DFT results

Formula, Symmetry, Functional, Mean electron effective mass [electron masses]
CaCu2Se2, P-3m1, DFT (LDA), 0.11